At the DFT (PBEsol) level, Ni2P (P-62m) shows a PBEsol orientation-averaged coefficient of linear thermal expansion α at 300 K in the full quasiharmonic approximation of 15.4 ppm/°C and a fraction of the positive thermal expansion canceled by negative-Grüneisen modes at 300 K (PBEsol) of 0.0 %. When Ni2P (P-62m) is measured, the linear thermal expansion coefficient is 15.05 10⁻⁶/K (300 to 1073 K).
At the rev-vdW-DF2 level, CaSi2H4I2 (P3m1, trigonal) shows an E_f of -0.5 eV per atom.
At the r2SCAN+rVV10 level, CsBO2 (R-3c) shows a computed band gap of 4.4 eV.
According to r2SCAN+rVV10, Ba2NBr (P-3m1, trigonal) has a net spin moment of 0.0 Bohr magnetons per atom.
At the DFT (PBEsol) level, ScYP (Pnma, orthorhombic) shows a net spin moment of 0.0 Bohr magnetons per atom.
According to DFT (r2SCAN), Ga2Pd3Ra (P6/mmm, hexagonal) has an average volume per atom of 20 Å³ per atom.
At the PBEsol, Reuss's bound at 300 K level, SnPd2Dy (P63/mmc, hexagonal) shows a BR (300 K, PBEsol) of 115.2 GPa.
According to DFT (r2SCAN), Cd2LaKO4 (P-3m1, trigonal) has an E_f of -2.0 eV per atom.
At the DD-r2SCANH with spin-orbit coupling level, Sn2TlSe2Cl (Pmn21, orthorhombic) shows a lowest direct band-to-band transition energy minus band gap in DD-r2SCANH of 0.12 eV.
At the r2SCAN with spin-orbit coupling level, ZnTe (P6422) shows a conduction-band-edge spin splitting calculated with r²SCAN of 0.000 meV, a r2SCAN share of the spin texture along one axis near the VBM of 45 %, a valence-band-edge spin splitting calculated with r²SCAN of 121 meV, a r2SCAN k-linear spin-splitting coefficient at the CBM of 0.05 eV Å and a coefficient of the k-linear term in the valence-band-edge spin splitting calculated with r2SCAN of 0.45 eV Å.
According to AMSET (r2SCAN's bands fitted to HSE06's, with spin-orbit coupling), Al4Ga2O9 (C2/c, monoclinic) (temperature: 300, bands: hse06, carriers: holes, doping: 19) has an AMSET thermopower at 300 K for 10¹⁹ cm⁻³ hole doping of 393 μV/K, a maximum p-type power factor at 300 K from AMSET of 20.8 μW/(cm K²) and a peak p-type ZT at 300 K with an assumed lattice thermal conductivity of 0.35.
At the DFT (PBEsol) level, Pb2Pd (Fm-3m, cubic) (wavelength: 633, thickness: 10) shows a b* color value (+ yellow, − blue) of 22, a chroma C* of 22, a planar-surface αs of 21 %, a luminous transmittance in daylight (10 nm film) of 41 %, a hyperbolic bandwidth of 0.00 eV and a reflectivity difference ΔR between polarisations at λ = 633 nm of 0 points.